Relaxed structures from a DFT study of one Br atom on free-standing pristine graphene

They can include metastable forms, forms that only their symmetry keeps from distorting, and reference structures, such as a clean host or a free molecule. Many lattices were held, and may come from another functional. Learned potentials proposed many of the starting structures, and made any amorphous part.

A sheet (1 Br and 72 C atoms, net moment 0.8 μB), relaxed in r2SCAN+rVV10:
73
Lattice="14.7365 0 0 -7.3683 12.7622 0 0 0 14" pbc="T T F"
C 8.598 9.229 5.447
C 7.371 9.935 5.449
C 1.231 0.719 5.455
C 3.687 0.72 5.465
C 6.143 0.721 5.475
C 8.6 0.72 5.476
C 11.056 0.72 5.467
C 13.511 0.72 5.457
C 0.003 1.428 5.46
C 2.458 1.429 5.462
C 4.914 1.429 5.472
C 7.371 1.429 5.477
C 9.827 1.429 5.474
C 12.284 1.429 5.464
C 0.003 2.845 5.468
C 2.459 2.847 5.469
C 4.915 2.847 5.475
C 7.371 2.847 5.477
C 9.827 2.847 5.475
C 12.283 2.847 5.47
C -1.226 3.556 5.471
C 1.231 3.556 5.471
C 3.687 3.556 5.474
C 6.143 3.557 5.476
C 8.599 3.557 5.476
C 11.055 3.556 5.473
C -1.225 4.974 5.475
C 1.232 4.974 5.475
C 3.688 4.974 5.476
C 6.143 4.975 5.475
C 8.599 4.974 5.473
C 11.055 4.974 5.473
C -2.453 5.684 5.474
C 0.003 5.683 5.476
C 2.459 5.684 5.476
C 4.915 5.684 5.474
C 7.371 5.684 5.471
C 9.827 5.684 5.471
C -2.454 7.102 5.472
C 0.003 7.102 5.477
C 2.46 7.102 5.476
C 4.916 7.102 5.469
C 7.371 7.102 5.463
C 9.827 7.102 5.464
C -3.682 7.811 5.466
C -1.226 7.811 5.474
C 1.232 7.811 5.477
C 3.688 7.811 5.471
C 6.144 7.811 5.46
C 8.599 7.811 5.457
C -3.683 9.23 5.461
C -1.226 9.229 5.473
C 1.232 9.229 5.475
C 3.689 9.229 5.468
C 6.144 9.229 5.452
C -4.911 9.938 5.452
C -2.454 9.938 5.467
C 0.003 9.938 5.475
C 2.46 9.938 5.472
C 4.916 9.938 5.459
C -4.91 11.356 5.451
C -2.453 11.356 5.467
C 0.003 11.356 5.475
C 2.46 11.356 5.471
C 4.916 11.356 5.456
C 7.372 11.356 5.462
C -6.136 12.066 5.45
C -3.683 12.064 5.46
C -1.226 12.065 5.473
C 1.231 12.065 5.475
C 3.688 12.064 5.465
C 6.142 12.065 5.454
Br 7.425 11.192 8.553

A sheet (1 Br and 72 C atoms, net moment 0.8 μB), relaxed in r2SCAN+rVV10:
73
Lattice="14.7365 0 0 -7.3683 12.7622 0 0 0 14" pbc="T T F"
C 6.145 0.713 5.449
C 8.602 0.712 5.447
C 7.374 1.421 5.447
C 9.831 1.421 5.449
C 4.917 2.84 5.45
C 7.374 2.839 5.446
C 9.83 2.839 5.449
C 6.145 3.549 5.446
C 8.602 3.549 5.446
C 3.689 4.967 5.448
C 6.145 4.967 5.444
C 8.602 4.967 5.446
C 2.461 5.676 5.449
C 4.917 5.677 5.445
C 7.373 5.677 5.445
C 9.829 5.676 5.448
C 0.005 7.094 5.449
C 2.461 7.094 5.446
C 4.917 7.095 5.445
C 7.373 7.095 5.446
C 9.829 7.094 5.449
C -1.223 7.803 5.449
C 1.233 7.803 5.446
C 3.689 7.803 5.444
C 6.145 7.805 5.446
C 8.601 7.804 5.448
C -1.223 9.221 5.448
C 1.234 9.221 5.445
C 3.69 9.222 5.443
C 6.145 9.222 5.447
C 0.005 9.93 5.447
C 2.461 9.93 5.445
C 4.917 9.931 5.444
C 7.373 9.931 5.449
C 0.006 11.348 5.447
C 2.462 11.348 5.445
C 4.916 11.347 5.449
C -1.223 12.057 5.449
C 1.234 12.057 5.446
C 3.69 12.056 5.446
C 1.232 0.712 5.461
C 3.689 0.712 5.457
C 11.059 0.712 5.45
C 13.514 0.714 5.457
C 0.004 1.421 5.458
C 2.459 1.421 5.46
C 4.917 1.422 5.452
C 12.287 1.421 5.452
C 0.005 2.839 5.459
C 2.461 2.839 5.458
C 12.286 2.839 5.455
C -1.223 3.548 5.458
C 1.232 3.549 5.458
C 3.688 3.548 5.452
C 11.058 3.548 5.452
C -1.223 4.966 5.455
C 1.233 4.966 5.453
C 11.058 4.966 5.451
C -2.451 5.676 5.452
C 0.005 5.676 5.453
C -2.451 7.094 5.45
C -3.679 7.803 5.45
C -3.679 9.221 5.452
C 8.601 9.222 5.45
C -4.908 9.93 5.454
C -2.451 9.93 5.451
C -4.908 11.348 5.456
C -2.451 11.348 5.452
C 7.375 11.347 5.455
C -6.136 12.056 5.456
C -3.68 12.057 5.456
C 6.145 12.057 5.466
Br 6.138 12.041 8.557

A sheet (1 Br and 72 C atoms, net moment 0.7 μB), relaxed in r2SCAN+rVV10:
73
Lattice="14.7365 0 0 -7.3683 12.7622 0 0 0 14" pbc="T T F"
C 1.225 0.713 5.387
C 3.68 0.712 5.409
C 6.137 0.713 5.417
C 8.594 0.713 5.414
C 11.051 0.712 5.401
C 13.507 0.712 5.378
C -0.003 1.421 5.379
C 2.451 1.421 5.398
C 4.908 1.421 5.414
C 7.365 1.422 5.416
C 9.822 1.421 5.409
C 12.279 1.421 5.39
C -0.003 2.837 5.392
C 2.452 2.839 5.403
C 4.909 2.839 5.414
C 7.365 2.84 5.416
C 9.822 2.839 5.411
C 12.278 2.838 5.399
C -1.23 3.547 5.4
C 1.224 3.548 5.403
C 3.68 3.548 5.412
C 6.137 3.549 5.416
C 8.594 3.549 5.415
C 11.05 3.548 5.409
C -1.23 4.965 5.412
C 1.225 4.965 5.413
C 3.681 4.966 5.417
C 6.137 4.967 5.418
C 8.594 4.967 5.418
C 11.05 4.966 5.416
C -2.459 5.675 5.418
C -0.003 5.675 5.416
C 2.453 5.675 5.418
C 4.909 5.676 5.419
C 7.365 5.676 5.42
C 9.822 5.676 5.42
C -2.459 7.094 5.423
C -0.003 7.093 5.422
C 2.454 7.094 5.422
C 4.91 7.094 5.421
C 7.365 7.094 5.421
C 9.821 7.094 5.423
C -3.687 7.803 5.424
C -1.231 7.803 5.425
C 1.225 7.803 5.423
C 3.681 7.803 5.421
C 6.137 7.804 5.42
C 8.593 7.804 5.422
C -3.688 9.221 5.423
C -1.231 9.221 5.425
C 1.226 9.221 5.423
C 3.682 9.221 5.419
C 6.138 9.222 5.415
C 8.593 9.222 5.418
C -4.916 9.931 5.417
C -2.46 9.93 5.423
C -0.003 9.93 5.424
C 2.454 9.93 5.419
C 4.91 9.931 5.413
C 7.365 9.931 5.411
C -4.916 11.349 5.409
C -2.46 11.348 5.419
C -0.003 11.348 5.421
C 2.454 11.348 5.414
C 4.911 11.349 5.4
C 7.365 11.348 5.401
C -6.143 12.058 5.399
C -3.688 12.057 5.412
C -1.231 12.057 5.42
C 1.225 12.057 5.417
C 3.682 12.057 5.405
C 6.137 12.058 5.388
Br 7.485 12.509 8.622

A sheet (1 Br and 72 C atoms, net moment 0.8 μB), relaxed in r2SCAN+rVV10:
73
Lattice="14.7365 0 0 -7.3683 12.7622 0 0 0 14" pbc="T T F"
C 1.228 0.708 5.463
C 3.682 0.709 5.477
C 6.139 0.709 5.492
C 8.596 0.709 5.491
C 11.052 0.709 5.478
C 13.506 0.708 5.466
C -0.001 1.418 5.47
C 2.454 1.417 5.464
C 4.91 1.417 5.485
C 7.367 1.418 5.492
C 9.824 1.418 5.484
C 12.28 1.417 5.466
C -0.001 2.838 5.451
C 2.454 2.835 5.465
C 4.91 2.835 5.485
C 7.367 2.836 5.492
C 9.824 2.835 5.483
C 12.28 2.835 5.464
C -1.228 3.545 5.454
C 1.225 3.545 5.455
C 3.681 3.544 5.477
C 6.138 3.545 5.491
C 8.595 3.544 5.49
C 11.053 3.544 5.475
C -1.229 4.962 5.464
C 1.226 4.962 5.465
C 3.682 4.963 5.482
C 6.139 4.963 5.493
C 8.596 4.963 5.491
C 11.052 4.963 5.479
C -2.457 5.672 5.476
C -0.001 5.672 5.47
C 2.454 5.672 5.477
C 4.91 5.672 5.49
C 7.367 5.672 5.495
C 9.824 5.672 5.488
C -2.457 7.09 5.485
C -0.001 7.09 5.482
C 2.455 7.09 5.486
C 4.911 7.09 5.493
C 7.367 7.09 5.495
C 9.823 7.09 5.492
C -3.686 7.799 5.49
C -1.229 7.799 5.486
C 1.226 7.799 5.487
C 3.682 7.799 5.492
C 6.139 7.8 5.495
C 8.595 7.8 5.494
C -3.685 9.217 5.492
C -1.229 9.217 5.492
C 1.227 9.217 5.492
C 3.683 9.217 5.493
C 6.139 9.218 5.493
C 8.595 9.218 5.492
C -4.914 9.927 5.49
C -2.458 9.926 5.493
C -0.002 9.926 5.494
C 2.455 9.926 5.493
C 4.911 9.927 5.49
C 7.367 9.928 5.49
C -4.914 11.345 5.482
C -2.458 11.344 5.492
C -0.001 11.344 5.495
C 2.455 11.344 5.492
C 4.912 11.345 5.484
C 7.367 11.345 5.48
C -6.142 12.054 5.472
C -3.686 12.053 5.485
C -1.23 12.053 5.493
C 1.227 12.053 5.493
C 3.683 12.054 5.485
C 6.139 12.055 5.475
Br 0.003 1.436 8.549

A sheet (1 Br and 72 C atoms, net moment 0.8 μB), relaxed in r2SCAN+rVV10:
73
Lattice="14.7365 0 0 -7.3683 12.7622 0 0 0 14" pbc="T T F"
C 1.228 0.708 5.445
C 3.682 0.71 5.449
C 13.507 0.709 5.44
C -0.003 1.419 5.443
C 2.455 1.418 5.441
C 12.28 1.418 5.448
C -0.002 2.836 5.44
C 2.454 2.835 5.444
C -1.229 3.545 5.448
C 1.226 3.544 5.444
C -4.914 11.345 5.449
C 7.368 11.346 5.443
C -6.142 12.053 5.44
C 6.139 12.055 5.443
C 6.138 0.709 5.46
C 8.595 0.709 5.461
C 11.052 0.71 5.454
C 4.91 1.418 5.455
C 7.367 1.418 5.461
C 9.823 1.418 5.459
C 4.91 2.836 5.456
C 7.367 2.836 5.461
C 9.823 2.836 5.461
C 12.28 2.836 5.453
C 3.681 3.544 5.451
C 6.138 3.545 5.46
C 8.595 3.545 5.462
C 11.052 3.545 5.459
C -1.229 4.962 5.454
C 1.226 4.962 5.451
C 3.682 4.963 5.455
C 6.138 4.963 5.46
C 8.595 4.963 5.463
C 11.051 4.963 5.461
C -2.458 5.672 5.459
C -0.002 5.672 5.455
C 2.454 5.672 5.455
C 4.91 5.672 5.459
C 7.367 5.673 5.462
C 9.823 5.673 5.463
C -2.458 7.09 5.462
C -0.001 7.09 5.459
C 2.454 7.09 5.458
C 4.911 7.09 5.459
C 7.367 7.091 5.461
C 9.823 7.09 5.462
C -3.686 7.8 5.462
C -1.23 7.799 5.461
C 1.226 7.799 5.459
C 3.682 7.799 5.459
C 6.139 7.8 5.459
C 8.595 7.8 5.461
C -3.686 9.218 5.461
C -1.23 9.217 5.462
C 1.227 9.217 5.461
C 3.683 9.218 5.458
C 6.139 9.218 5.455
C 8.595 9.218 5.456
C -4.914 9.927 5.456
C -2.458 9.927 5.461
C -0.002 9.927 5.462
C 2.455 9.927 5.459
C 4.911 9.927 5.455
C 7.367 9.928 5.452
C -2.459 11.345 5.46
C -0.002 11.345 5.462
C 2.455 11.345 5.459
C 4.912 11.345 5.451
C -3.686 12.054 5.454
C -1.23 12.054 5.461
C 1.226 12.054 5.461
C 3.683 12.054 5.455
Br 0.633 1.05 8.56
